Calculated properties

Compound; Space group; Method; Energy of mixing ΔE_mix (reference states: CaAs and BaAs, both in space group P6̄2m) [meV/atom]
Ca₅BaAs₆; Amm2; DFT (r2SCAN); 43.46